Simulation summary

Q: What does PBE0-D3(BJ)/SMD//B3LYP-D4 give for aqueous Ti-O scission with H3PO4 as the etching species (Ti(OH)3-OTi(OH)3 cluster for TiO2) (1 further explicit water, etchant at 1 mol/L, a path on which the metal first binds the new group) (remark: this method missed its lab check; in ωB97M-V/SMD it lies below a neighboring minimum, so is no barrier from that side; includes the metal's uptake of water; the metal may hold too few waters; forms with a further bridge, which can be much lower, were left out)?
A: The ΔG(TS4) vs. separated reactants (Ti–O cleavage, 25 °C) is 9.1 kJ/mol.

Task: estimate the ωB97M-V/SMD//B3LYP-D4 result for the aqueous cleavage of the Si-N bond of Si(SiH3)2(NH2)-NHSiH3 (a cluster model of silicon-rich nitride) by water (helped by H3PO4) (3 further explicit waters, etchant at 1 mol/L, associative path) (remark: this method missed its lab check; in ωB97M-V/SMD it lies below a neighboring minimum, so is no barrier from that side).
Answer: free energy of the H-transfer transition state TS4 relative to the isolated reactants at 25 °C -3.5 kJ/mol

Q: What does ωB97M-V/C-PCM//B3LYP-D4 give for the reaction in which the F⁻ anion splits the Si–O bond of SiF3–OAl(OH)2(H2O) (a cluster model of aluminum silicate) in water (3 further explicit waters, etchant at 1 mol/L, associative path) (remark: this method missed its lab check; in ωB97M-V/SMD it lies below a neighboring minimum, so is no barrier from that side; includes the metal's uptake of water; the metal may hold too few waters; forms with a further bridge, which can be much lower, were left out)?
A: The free energy of the H-transfer transition state TS4 relative to the isolated reactants at 25 °C is -42.8 kJ/mol.

Task: estimate the ωB97M-V/C-PCM//B3LYP-D4 result for the acid-hydrolytic rupture of the Si–N linkage of SiF3-NHSiH3 (a molecular model of silicon nitride) by H3O⁺ in aqueous media (6 further explicit waters, etchant at 1 mol/L, associative path) (remark: this method missed its lab check; no saddle was found, so a constrained structure stands in for it).
Answer: ΔG(TS4) vs. separated reactants (Si–N cleavage, 25 °C) 12.3 kJ/mol

Task: estimate the ωB97M-V/SMD//B3LYP-D4 result for the aqueous cleavage of the Ge-N bond of GeF3-NH2 (a cluster model of the oxidised surface of a nitride of Ge) by F⁻ (3 further explicit waters, etchant at 1 mol/L, associative path) (remark: this method missed its lab check).
Answer: free energy of the fourth transition state (forming the Ge–F bond) with respect to the isolated reactants at 25 °C -32.3 kJ/mol, free energy ΔG of the fourth reaction intermediate referenced to infinitely separated reactants (adduct, 25 °C) -106.2 kJ/mol, Gibbs energy change from the separated reactants to the fifth transition state (Ge–N bond rupture) at 25 °C -34.0 kJ/mol and Gibbs free energy of the product complex relative to the separated reactants at 25 °C -93.3 kJ/mol

Q: What does PBE0-D3(BJ)/SMD//B3LYP-D4 give for the acid-hydrolytic rupture of the Si–N linkage of SiF3-N(SiH3)2 (a molecular model of silicon nitride) by H3O⁺ in aqueous media (6 further explicit waters, etchant at 1 mol/L, associative path) (remark: this method missed its lab check; probably too high, as the hydronium must stay beside the bond)?
A: The ΔG(TS4) vs. separated reactants (Si–N cleavage, 25 °C) is 23.7 kJ/mol and the Gibbs free energy of the product complex relative to the separated reactants at 25 °C is -4.5 kJ/mol.

Q: What does LC-ωPBE-D3(BJ)/SMD//B3LYP-D4 give for Si-Ge bond breaking by HF2⁻(aq) in SiGe modeled as a SiF3-Ge(GeH3)3 cluster (3 further explicit waters, etchant at 1 mol/L, associative path) (remark: this method missed its lab check; in ωB97M-V/SMD it lies below a neighboring minimum, so is no barrier from that side)?
A: The free energy of the H-transfer transition state TS4 relative to the isolated reactants at 25 °C is 2.1 kJ/mol.

Q: What does ωB97M-V/C-PCM//B3LYP-D4 give for aqueous Si-N scission of Si(NH2)F2-NHSiH3 (SiN cluster model) by 2 HF (3 further explicit waters, etchant at 1 mol/L, its parts already together, associative path) (remark: this method missed its lab check; no saddle was found, so a constrained structure stands in for it)?
A: The ΔG(TS4) vs. separated reactants (Si–N cleavage, 25 °C) is -63.1 kJ/mol.